Relaxed structures from a DFT study of interstitial N at the coincidence interface of tetragonal MoSi2(110) with O-terminated α-quartz SiO2(0001)

They can include metastable forms and reference structures, such as a clean host or a free molecule. Learned potentials proposed many of the starting structures, and made any amorphous part.

A slab (Mo47NO84Si129, net moment 1.7 μB), relaxed in r2SCAN with the first 48 atoms held:
261
Lattice="13.5521 0 0 6.7438 11.755 0 0 0 35.76" pbc="T T F"
Si 11.735 5.017 15.068
Si 16.52 6.663 15.313
Si 7.005 3.799 15.428
Si 12.997 10.16 15.391
Si 10.858 0.272 15.528
Si 2.146 1.629 15.549
O 11.549 3.495 15.582
Si 7.978 8.313 15.636
O 16.354 5.294 16.173
O 13.618 8.91 16.209
O 2.365 0.235 16.319
O 11.591 6.006 16.345
O 16.378 7.924 16.29
O 7.434 2.557 16.372
O 6.739 5.064 16.422
O 17.234 10.795 16.534
O 12.468 11.173 16.567
O 11.331 1.356 16.683
O 1.94 2.75 16.739
O 8.478 7.139 16.692
O 7.2 9.367 16.652
Si 11.523 3.014 17.177
Si 16.282 5.297 17.862
Si 13.972 9.064 17.891
Si 16.12 10.508 17.946
Si 11.7 5.409 17.984
Si 7.162 2.565 18.054
Si 7.144 5.148 18.103
Si 9.457 6.569 18.131
Si 7.121 10.484 18.069
Si 11.685 10.558 18.084
Mo 9.457 11.721 18.245
Si 2.705 2.8 18.276
Mo 13.926 4.008 18.313
Mo 7.139 7.89 18.349
Mo 16.287 7.909 18.286
Mo 18.447 11.67 18.331
Mo 7.171 0.005 18.384
Mo 4.936 3.928 18.43
Mo 9.439 3.941 18.351
Si 13.987 6.564 18.393
Mo 11.673 7.933 18.424
Si 9.317 1.348 18.528
Si 4.974 1.372 18.454
Si 4.962 6.47 18.463
Si 9.544 9.224 18.472
Si 18.451 9.164 18.571
Si 13.327 1.708 18.715
O 4.017 2.942 6.503
O 4.984 1.687 6.689
O 5.431 7.739 6.85
O 13.774 0.629 6.862
O 8.919 5.313 6.887
O 11.01 8.505 6.966
O 15.115 11.377 7.11
O 15.073 5.351 7.188
O 7.622 11.172 7.707
Si 4.432 2.479 7.996
O 8.365 6.205 8.113
O 17.594 9.544 8.065
O 11.448 7.615 8.238
O 15.632 4.368 8.334
Si 5.093 8.265 8.332
Si 9.085 4.778 8.403
O 16.234 9.176 8.429
Si 13.543 0.549 8.46
Si 10.577 8.976 8.453
Si 15.376 10.636 8.485
Si 14.601 5.573 8.723
O 5.465 3.343 8.871
O 3.415 1.7 8.965
O 8.159 3.587 8.965
O 9.073 8.894 8.959
O 12.118 0.214 9.08
O 10.514 4.703 9.111
O 6.394 8.838 9.108
O 13.12 5.208 9.18
O 11.344 10.197 9.184
O 4.345 7.21 9.312
O 14.041 10.126 9.264
O 14.306 1.578 9.436
O 16.225 11.61 9.483
O 15.195 6.769 9.617
Si 6.766 3.547 9.797
Si 7.781 8.754 9.907
Si 11.768 5.09 10.046
Si 2.239 1.771 10.059
Si 12.686 10.22 10.106
Si 10.923 0.047 10.152
Si 16.657 7.014 10.31
O 6.629 4.958 10.572
O 7.83 7.361 10.73
O 6.848 2.324 10.844
O 2.298 3.209 10.777
O 11.476 6.48 10.827
O 7.867 9.998 10.949
O 10.851 1.416 11.001
O 12.666 11.579 10.99
O 2.451 0.577 11.139
O 11.971 3.875 11.103
O 3.408 5.647 11.136
O 12.58 8.934 11.084
O 17.998 10.537 11.127
O 16.549 8.272 11.333
Si 7.287 6.074 11.529
Si 6.498 1.088 11.808
Si 2.72 4.362 11.815
Si 12.04 7.619 11.83
Si 11.323 2.638 11.919
Si 8.499 11.105 11.93
Si 17.296 9.47 12.122
O 8.595 5.431 12.246
O 14.879 4.822 12.501
O 7.882 0.682 12.562
O 6.133 6.501 12.575
O 13.292 7.011 12.643
O 10.002 3.186 12.688
O 3.8 3.755 12.843
O 10.805 8.07 12.796
O 7.251 11.661 12.804
O 5.362 1.56 12.874
O 12.451 2.074 12.942
O 9.651 10.469 12.882
O 16.196 10.28 13.005
O 18.443 8.819 13.079
Si 9.336 4.508 13.334
Si 14.187 5.937 13.437
Si 15.329 11.479 13.646
Si 13.248 0.925 13.745
Si 4.568 2.669 13.742
Si 5.538 7.472 13.714
Si 10.365 9.305 13.742
O 10.549 5.352 14.017
O 15.357 6.734 14.196
O 8.229 4.089 14.431
O 13.206 5.15 14.447
O 11.713 9.811 14.478
O 14.146 10.862 14.539
O 12.171 0.048 14.615
O 9.581 0.608 14.608
O 4.424 6.691 14.581
O 6.829 7.839 14.638
O 14.324 1.654 14.71
O 3.457 1.943 14.669
O 5.636 3.468 14.654
O 9.278 8.839 14.868
Mo 1.57 1.972 20.503
Si 8.338 3.292 20.515
Si 12.816 3.396 20.535
Si 6.066 4.568 20.544
Si 10.573 4.593 20.462
Si 15.077 4.615 20.51
Si 10.586 7.219 20.548
Si 15.12 7.232 20.527
Si 8.282 8.502 20.547
Si 12.826 8.544 20.523
Si 8.321 11.125 20.5
Si 12.835 11.11 20.514
Si 17.315 11.127 20.496
Si 8.297 0.644 20.617
Si 3.799 0.654 20.556
Mo 6.054 1.977 20.627
Mo 10.598 1.969 20.596
Si 3.815 3.316 20.577
Mo 3.8 5.921 20.622
Mo 8.32 5.916 20.553
Mo 12.84 5.933 20.575
Si 6.076 7.205 20.589
Si 17.301 8.509 20.626
Mo 6.069 9.817 20.619
Mo 10.554 9.834 20.638
Mo 15.09 9.815 20.616
Si 12.845 0.564 20.669
Mo 2.68 0.04 22.831
Mo 11.717 0.039 22.82
Si 4.95 1.333 22.814
Si 9.48 1.346 22.805
Si 13.999 1.356 22.816
Si 2.667 2.637 22.821
Si 7.189 2.633 22.84
Si 11.713 2.651 22.846
Mo 4.932 3.943 22.846
Mo 9.452 3.948 22.82
Mo 13.972 3.942 22.809
Si 16.221 5.249 22.837
Si 7.202 5.257 22.801
Si 11.717 5.258 22.811
Si 4.916 6.545 22.823
Si 9.428 6.546 22.788
Si 13.95 6.556 22.79
Mo 11.702 7.858 22.837
Si 9.442 9.168 22.819
Si 13.963 9.179 22.796
Si 18.485 9.172 22.817
Si 11.701 10.474 22.848
Si 16.193 10.468 22.8
Mo 7.204 0.032 22.857
Mo 7.183 7.847 22.85
Mo 16.223 7.862 22.866
Si 7.184 10.461 22.855
Si 12.871 0.701 25.034
Mo 6.079 9.84 25.006
Si 17.372 11.119 25.01
Si 3.788 0.646 25.079
Si 8.328 0.691 25.108
Mo 1.559 2.002 25.079
Mo 6.055 1.978 25.114
Mo 10.592 2.014 25.089
Si 3.802 3.28 25.148
Si 8.328 3.307 25.073
Si 6.04 4.569 25.081
Si 10.559 4.588 25.066
Si 15.072 4.582 25.118
Mo 3.79 5.882 25.095
Mo 8.305 5.91 25.097
Mo 12.853 5.91 25.092
Si 6.053 7.249 25.129
Si 10.591 7.21 25.077
Si 15.115 7.238 25.07
Si 8.289 8.507 25.131
Si 12.824 8.506 25.091
Si 17.365 8.533 25.107
Mo 10.575 9.794 25.076
Mo 15.075 9.828 25.086
Si 8.296 11.115 25.091
Si 12.835 11.132 25.147
Si 12.824 3.28 25.235
Mo 11.72 0.038 27.175
Si 11.654 5.15 27.239
Si 16.239 10.679 27.153
Mo 9.375 11.687 27.225
Mo 7.236 0.043 27.342
Si 4.885 1.146 27.345
Si 13.957 1.339 27.345
Si 7.21 2.647 27.304
Mo 9.419 4.008 27.298
Si 7.128 5.186 27.286
Si 16.216 5.428 27.333
Si 4.961 6.393 27.291
Si 9.452 6.632 27.299
Si 14.047 6.657 27.294
Mo 11.739 7.792 27.309
Mo 16.355 7.963 27.311
Si 9.454 9.141 27.341
Si 9.482 1.453 27.397
Si 2.635 2.408 27.398
Mo 4.912 3.86 27.374
Mo 13.967 4.001 27.395
Mo 7.085 7.816 27.358
Si 13.982 9.199 27.365
Si 7.039 10.39 27.357
Si 11.634 10.38 27.371
Mo 11.71 2.57 27.96
N 4.881 7.96 28.078
Mo 17.936 9.778 28.719
Si 2.69 3.955 29.098
Si 12.726 5.997 29.147
Si 5.998 2.023 29.195
Si 8.345 5.808 29.178
Si 15.488 9.814 29.196
Si 11.24 0.653 29.511

A slab (Mo47NO84Si129, net moment 1.7 μB), relaxed in r2SCAN with the first 48 atoms held:
261
Lattice="13.5521 0 0 6.7438 11.755 0 0 0 35.76" pbc="T T F"
Si 11.735 5.017 15.068
Si 16.52 6.663 15.313
Si 7.005 3.799 15.428
Si 12.997 10.16 15.391
Si 10.858 0.272 15.528
Si 2.146 1.629 15.549
O 11.549 3.495 15.582
Si 7.978 8.313 15.636
O 16.354 5.294 16.173
O 13.618 8.91 16.209
O 2.365 0.235 16.319
O 11.591 6.006 16.345
O 16.378 7.924 16.29
O 7.434 2.557 16.372
O 6.739 5.064 16.422
O 17.234 10.795 16.534
O 12.468 11.173 16.567
O 11.331 1.356 16.683
O 1.94 2.75 16.739
O 8.478 7.139 16.692
O 7.2 9.367 16.652
Si 11.523 3.014 17.177
Si 16.282 5.297 17.862
Si 13.972 9.064 17.891
Si 16.12 10.508 17.946
Si 11.7 5.409 17.984
Si 7.162 2.565 18.054
Si 7.144 5.148 18.103
Si 9.457 6.569 18.131
Si 7.121 10.484 18.069
Si 11.685 10.558 18.084
Mo 9.457 11.721 18.245
Si 2.705 2.8 18.276
Mo 13.926 4.008 18.313
Mo 7.139 7.89 18.349
Mo 16.287 7.909 18.286
Mo 18.447 11.67 18.331
Mo 7.171 0.005 18.384
Mo 4.936 3.928 18.43
Mo 9.439 3.941 18.351
Si 13.987 6.564 18.393
Mo 11.673 7.933 18.424
Si 9.317 1.348 18.528
Si 4.974 1.372 18.454
Si 4.962 6.47 18.463
Si 9.544 9.224 18.472
Si 18.451 9.164 18.571
Si 13.327 1.708 18.715
O 4.021 2.938 6.503
O 4.987 1.683 6.693
O 5.432 7.736 6.849
O 13.776 0.624 6.863
O 8.917 5.312 6.886
O 11.009 8.502 6.967
O 15.115 11.373 7.11
O 15.073 5.35 7.188
O 7.625 11.168 7.709
Si 4.432 2.477 7.997
O 8.364 6.205 8.113
O 17.593 9.541 8.063
O 11.448 7.612 8.238
O 15.631 4.365 8.334
Si 5.093 8.262 8.331
Si 9.084 4.777 8.403
O 16.235 9.174 8.43
Si 13.544 0.545 8.46
Si 10.577 8.975 8.453
Si 15.376 10.634 8.485
Si 14.6 5.571 8.723
O 5.463 3.341 8.874
O 3.413 1.7 8.965
O 8.159 3.586 8.965
O 9.074 8.893 8.961
O 12.118 0.209 9.079
O 10.514 4.703 9.11
O 6.394 8.835 9.107
O 13.12 5.208 9.179
O 11.344 10.195 9.182
O 4.345 7.207 9.311
O 14.042 10.124 9.267
O 14.305 1.575 9.437
O 16.225 11.608 9.482
O 15.196 6.768 9.617
Si 6.766 3.546 9.798
Si 7.781 8.753 9.908
Si 11.767 5.09 10.046
Si 2.237 1.77 10.06
Si 12.686 10.219 10.106
Si 10.923 0.045 10.151
Si 16.657 7.012 10.31
O 6.629 4.957 10.571
O 7.829 7.362 10.733
O 6.85 2.324 10.846
O 2.295 3.208 10.777
O 11.476 6.48 10.828
O 7.865 9.999 10.947
O 10.851 1.416 10.999
O 12.665 11.58 10.989
O 2.45 0.576 11.14
O 11.97 3.875 11.103
O 3.408 5.645 11.136
O 12.576 8.935 11.086
O 17.997 10.537 11.128
O 16.549 8.271 11.332
Si 7.288 6.072 11.529
Si 6.499 1.086 11.808
Si 2.72 4.361 11.815
Si 12.04 7.618 11.831
Si 11.323 2.636 11.918
Si 8.499 11.104 11.929
Si 17.296 9.468 12.122
O 8.596 5.427 12.243
O 14.88 4.822 12.502
O 7.883 0.678 12.56
O 6.135 6.497 12.578
O 13.294 7.01 12.641
O 10.003 3.183 12.69
O 3.8 3.751 12.842
O 10.805 8.067 12.799
O 7.252 11.657 12.806
O 5.364 1.558 12.876
O 12.453 2.072 12.94
O 9.651 10.466 12.88
O 16.197 10.276 13.007
O 18.444 8.816 13.077
Si 9.337 4.506 13.334
Si 14.187 5.937 13.437
Si 15.329 11.477 13.645
Si 13.249 0.924 13.744
Si 4.569 2.668 13.743
Si 5.539 7.471 13.715
Si 10.366 9.303 13.743
O 10.549 5.351 14.017
O 15.357 6.734 14.196
O 8.23 4.089 14.431
O 13.206 5.15 14.447
O 11.714 9.812 14.477
O 14.146 10.862 14.54
O 12.172 0.049 14.615
O 9.581 0.607 14.607
O 4.424 6.691 14.582
O 6.829 7.839 14.638
O 14.325 1.654 14.709
O 3.458 1.942 14.671
O 5.637 3.469 14.653
O 9.279 8.84 14.869
Mo 1.568 1.97 20.507
Si 8.338 3.292 20.51
Si 12.816 3.396 20.532
Si 6.066 4.568 20.542
Si 10.572 4.593 20.459
Si 15.078 4.617 20.508
Si 10.585 7.222 20.544
Si 15.123 7.235 20.528
Si 8.279 8.502 20.548
Si 12.827 8.546 20.521
Si 8.317 11.126 20.505
Si 12.835 11.11 20.513
Si 17.316 11.124 20.496
Si 8.297 0.642 20.615
Si 3.796 0.654 20.556
Mo 6.054 1.975 20.625
Mo 10.601 1.963 20.597
Si 3.814 3.316 20.576
Mo 3.804 5.921 20.623
Mo 8.318 5.919 20.552
Mo 12.839 5.934 20.57
Si 6.076 7.207 20.59
Si 17.305 8.511 20.633
Mo 6.063 9.816 20.631
Mo 10.551 9.837 20.639
Mo 15.092 9.819 20.62
Si 12.84 0.565 20.675
Mo 2.671 0.041 22.841
Mo 11.726 0.027 22.84
Si 4.949 1.333 22.808
Si 9.479 1.344 22.797
Si 13.993 1.356 22.821
Si 2.665 2.64 22.815
Si 7.19 2.633 22.832
Si 11.713 2.65 22.837
Mo 4.932 3.94 22.841
Mo 9.453 3.945 22.807
Mo 13.972 3.941 22.803
Si 7.2 5.257 22.799
Si 11.714 5.261 22.796
Si 16.224 5.252 22.84
Si 4.915 6.549 22.822
Si 9.426 6.549 22.779
Si 13.951 6.561 22.779
Mo 11.699 7.865 22.829
Si 9.439 9.171 22.82
Si 13.965 9.18 22.799
Si 11.701 10.476 22.844
Si 16.198 10.463 22.805
Mo 7.204 0.03 22.859
Mo 7.179 7.865 22.86
Mo 16.221 7.861 22.862
Si 18.488 9.171 22.866
Si 7.173 10.461 22.861
Si 10.555 4.596 25.044
Si 15.109 7.236 25.05
Si 17.344 11.136 25.037
Si 3.79 0.651 25.076
Si 8.326 0.69 25.111
Si 12.851 0.709 25.068
Mo 1.552 2.002 25.077
Mo 6.058 1.981 25.103
Mo 10.592 2.027 25.077
Si 3.811 3.288 25.141
Si 8.327 3.311 25.063
Si 6.036 4.574 25.078
Si 15.081 4.595 25.101
Mo 3.792 5.885 25.083
Mo 8.313 5.9 25.069
Mo 12.849 5.909 25.065
Si 6.05 7.209 25.133
Si 10.588 7.219 25.065
Si 8.304 8.5 25.126
Si 12.82 8.509 25.089
Mo 6.036 9.814 25.147
Mo 10.568 9.807 25.071
Mo 15.079 9.831 25.091
Si 8.293 11.125 25.099
Si 12.836 11.137 25.148
Si 12.818 3.293 25.205
Si 17.379 8.531 25.162
Mo 11.717 0.104 27.197
Si 11.658 5.18 27.203
Si 16.264 10.635 27.239
Mo 9.39 11.713 27.228
Mo 7.233 0.06 27.334
Si 4.912 1.172 27.328
Si 14.027 1.389 27.349
Si 7.24 2.652 27.28
Mo 9.455 3.994 27.285
Si 7.107 5.202 27.253
Si 9.495 6.604 27.294
Si 13.998 6.632 27.275
Mo 7.158 7.783 27.322
Mo 11.738 7.798 27.278
Mo 16.231 7.972 27.282
Si 9.523 1.44 27.358
Si 2.68 2.442 27.367
Mo 4.926 3.879 27.376
Mo 13.965 4.017 27.358
Si 16.244 5.455 27.353
Si 4.89 6.572 27.39
Si 9.492 9.133 27.358
Si 13.941 9.234 27.368
Si 11.635 10.387 27.368
Si 7.197 10.396 27.524
Mo 18.459 9.175 27.842
Mo 11.765 2.622 27.904
N 19.499 10.793 28.784
Si 2.666 3.954 29.087
Si 8.313 5.838 29.141
Si 5.985 2.117 29.175
Si 12.788 5.807 29.153
Si 15.49 9.579 29.201
Si 12.594 0.66 29.507

A slab (Mo47NO84Si129, net moment 1.7 μB), relaxed in r2SCAN with the first 48 atoms held:
261
Lattice="13.5521 0 0 6.7438 11.755 0 0 0 35.76" pbc="T T F"
Si 11.735 5.017 15.068
Si 16.52 6.663 15.313
Si 7.005 3.799 15.428
Si 12.997 10.16 15.391
Si 10.858 0.272 15.528
Si 2.146 1.629 15.549
O 11.549 3.495 15.582
Si 7.978 8.313 15.636
O 16.354 5.294 16.173
O 13.618 8.91 16.209
O 2.365 0.235 16.319
O 11.591 6.006 16.345
O 16.378 7.924 16.29
O 7.434 2.557 16.372
O 6.739 5.064 16.422
O 17.234 10.795 16.534
O 12.468 11.173 16.567
O 11.331 1.356 16.683
O 1.94 2.75 16.739
O 8.478 7.139 16.692
O 7.2 9.367 16.652
Si 11.523 3.014 17.177
Si 16.282 5.297 17.862
Si 13.972 9.064 17.891
Si 16.12 10.508 17.946
Si 11.7 5.409 17.984
Si 7.162 2.565 18.054
Si 7.144 5.148 18.103
Si 9.457 6.569 18.131
Si 7.121 10.484 18.069
Si 11.685 10.558 18.084
Mo 9.457 11.721 18.245
Si 2.705 2.8 18.276
Mo 13.926 4.008 18.313
Mo 7.139 7.89 18.349
Mo 16.287 7.909 18.286
Mo 18.447 11.67 18.331
Mo 7.171 0.005 18.384
Mo 4.936 3.928 18.43
Mo 9.439 3.941 18.351
Si 13.987 6.564 18.393
Mo 11.673 7.933 18.424
Si 9.317 1.348 18.528
Si 4.974 1.372 18.454
Si 4.962 6.47 18.463
Si 9.544 9.224 18.472
Si 18.451 9.164 18.571
Si 13.327 1.708 18.715
O 4.017 2.942 6.505
O 4.983 1.686 6.689
O 5.429 7.737 6.849
O 13.776 0.626 6.862
O 8.922 5.31 6.886
O 11.013 8.504 6.967
O 15.115 11.374 7.11
O 15.074 5.349 7.189
O 7.623 11.168 7.707
Si 4.432 2.478 7.997
O 8.367 6.203 8.111
O 17.594 9.543 8.066
O 11.451 7.614 8.238
O 15.633 4.367 8.336
Si 5.093 8.263 8.332
Si 9.086 4.776 8.403
O 16.235 9.175 8.431
Si 13.544 0.546 8.46
Si 10.579 8.974 8.453
Si 15.376 10.635 8.486
Si 14.601 5.571 8.723
O 5.466 3.34 8.872
O 3.416 1.7 8.966
O 8.161 3.585 8.964
O 9.075 8.889 8.96
O 12.118 0.211 9.079
O 10.515 4.703 9.114
O 6.397 8.835 9.105
O 13.121 5.206 9.181
O 11.344 10.195 9.184
O 4.346 7.209 9.313
O 14.041 10.126 9.266
O 14.307 1.574 9.437
O 16.225 11.61 9.483
O 15.196 6.769 9.617
Si 6.767 3.546 9.796
Si 7.782 8.753 9.907
Si 11.769 5.091 10.047
Si 2.239 1.77 10.06
Si 12.686 10.221 10.107
Si 10.923 0.046 10.151
Si 16.657 7.013 10.31
O 6.631 4.959 10.569
O 7.83 7.363 10.734
O 6.852 2.326 10.846
O 2.296 3.208 10.778
O 11.478 6.482 10.826
O 7.867 10.001 10.945
O 10.852 1.418 10.999
O 12.665 11.582 10.988
O 2.451 0.578 11.141
O 11.971 3.877 11.107
O 3.409 5.646 11.135
O 12.578 8.938 11.088
O 17.997 10.538 11.128
O 16.549 8.271 11.333
Si 7.288 6.073 11.529
Si 6.499 1.088 11.808
Si 2.72 4.362 11.815
Si 12.041 7.62 11.831
Si 11.324 2.637 11.919
Si 8.5 11.104 11.929
Si 17.296 9.469 12.122
O 8.596 5.428 12.244
O 14.879 4.824 12.5
O 7.882 0.68 12.562
O 6.134 6.497 12.577
O 13.294 7.013 12.642
O 10.002 3.184 12.69
O 3.798 3.755 12.845
O 10.805 8.067 12.798
O 7.253 11.657 12.807
O 5.363 1.561 12.874
O 12.453 2.071 12.941
O 9.652 10.466 12.879
O 16.197 10.278 13.006
O 18.444 8.817 13.077
Si 9.337 4.506 13.334
Si 14.187 5.938 13.437
Si 15.329 11.478 13.646
Si 13.249 0.924 13.745
Si 4.568 2.669 13.743
Si 5.539 7.471 13.714
Si 10.366 9.304 13.743
O 10.548 5.351 14.017
O 15.357 6.734 14.197
O 8.229 4.089 14.43
O 13.205 5.15 14.446
O 11.713 9.812 14.478
O 14.146 10.862 14.54
O 12.172 0.048 14.616
O 9.581 0.607 14.607
O 4.424 6.691 14.581
O 6.829 7.838 14.638
O 14.325 1.654 14.709
O 3.458 1.942 14.671
O 5.636 3.469 14.654
O 9.278 8.84 14.869
Mo 1.566 1.972 20.506
Si 8.339 3.291 20.515
Si 12.81 3.397 20.526
Si 6.067 4.567 20.541
Si 10.569 4.593 20.461
Si 15.078 4.619 20.496
Si 10.584 7.222 20.543
Si 15.122 7.238 20.526
Si 8.278 8.502 20.546
Si 12.828 8.549 20.522
Si 8.317 11.128 20.504
Si 12.837 11.111 20.517
Si 17.315 11.127 20.499
Si 8.298 0.643 20.62
Si 3.797 0.654 20.557
Mo 6.055 1.974 20.631
Mo 10.596 1.962 20.602
Si 3.815 3.316 20.573
Mo 3.804 5.922 20.619
Mo 8.318 5.918 20.553
Mo 12.837 5.936 20.572
Si 6.077 7.207 20.585
Si 17.302 8.512 20.63
Mo 6.062 9.819 20.629
Mo 10.553 9.837 20.639
Mo 15.093 9.821 20.626
Si 12.835 0.566 20.678
Mo 2.673 0.04 22.837
Si 4.952 1.334 22.817
Si 9.479 1.345 22.817
Si 13.99 1.351 22.819
Si 2.667 2.64 22.809
Si 7.192 2.631 22.843
Si 11.706 2.645 22.828
Mo 4.933 3.942 22.839
Mo 9.456 3.943 22.819
Mo 13.966 3.945 22.791
Si 7.202 5.255 22.795
Si 11.709 5.263 22.805
Si 16.226 5.257 22.825
Si 4.915 6.55 22.816
Si 9.426 6.546 22.776
Si 13.95 6.567 22.78
Mo 11.699 7.869 22.829
Si 9.438 9.176 22.814
Si 13.967 9.182 22.807
Si 18.483 9.174 22.845
Si 11.7 10.48 22.848
Si 16.2 10.467 22.815
Mo 7.209 0.03 22.875
Mo 11.724 0.03 22.856
Mo 7.177 7.864 22.856
Mo 16.219 7.864 22.861
Si 7.173 10.462 22.855
Mo 1.567 1.997 25.048
Si 15.101 4.608 25.04
Si 3.783 0.656 25.082
Si 8.331 0.695 25.149
Si 12.841 0.688 25.11
Mo 6.056 1.976 25.117
Mo 10.608 2.009 25.11
Si 3.815 3.287 25.135
Si 8.338 3.313 25.081
Si 12.827 3.292 25.104
Si 6.034 4.568 25.071
Si 10.57 4.589 25.079
Mo 3.788 5.89 25.074
Mo 8.316 5.893 25.064
Mo 12.855 5.906 25.068
Si 6.044 7.199 25.126
Si 10.589 7.226 25.05
Si 15.091 7.229 25.069
Si 8.301 8.487 25.104
Si 12.818 8.518 25.087
Si 17.371 8.524 25.129
Mo 6.021 9.815 25.125
Mo 10.551 9.823 25.075
Mo 15.088 9.834 25.109
Si 8.292 11.124 25.101
Si 17.354 11.138 25.076
Si 12.835 11.143 25.155
Mo 13.969 3.962 27.222
Si 7.103 5.188 27.235
Mo 11.706 7.862 27.227
Mo 11.799 0.029 27.333
Si 4.886 1.177 27.344
Si 13.988 1.418 27.283
Si 7.254 2.656 27.297
Mo 9.421 4.042 27.313
Si 11.645 5.298 27.258
Si 16.218 5.454 27.329
Si 9.475 6.637 27.268
Mo 7.152 7.754 27.302
Mo 16.238 7.983 27.268
Si 16.25 10.675 27.286
Mo 9.324 11.731 27.287
Mo 7.224 0.067 27.35
Si 9.593 1.489 27.401
Si 2.67 2.474 27.363
Mo 4.918 3.874 27.364
Si 4.889 6.53 27.403
Si 13.903 6.574 27.421
Si 9.474 9.145 27.353
Si 13.928 9.245 27.371
Si 7.183 10.254 27.355
Si 11.62 10.42 27.37
Mo 18.405 9.157 27.733
Mo 11.886 2.795 27.989
N 12.807 1.188 28.817
Si 2.599 3.983 29.086
Si 8.341 5.783 29.122
Si 5.981 2.117 29.174
Si 15.524 9.491 29.23
Si 12.955 5.121 29.303
Si 7.196 11.734 29.31
